Formula  System  Functional  Remark  Isotropic ⁶⁹Ga hyperfine coupling a [MHz]  Axial ⁶⁹Ga hyperfine coupling b (A∥ = a + 2b) [MHz]
wurtzite GaN  (F_N–V_Ga) defect complex, charge 0, spin 1/2, about C1 symmetry, nucleus: Ga with 4 N at 1.92 to 1.96 Å, 1.92 Å from the atom with the most spin  PBEsol on HSE06 geometries  the isotropic part lacks core polarization  -75.3  1.35
β-Ga2O3  (F_O–N_O) defect complex, charge +1, spin 1/2, on the O site with 3 Ga at a mean 1.91 Å and the O site with 3 Ga at a mean 1.87 Å, about C1 symmetry, nucleus: Ga with 4 O at 1.83 to 1.89 Å, 3.41 Å from the atom with the most spin  DD-PBE0 on HSE06 geometries  the isotropic part lacks core polarization  -6.32  0.40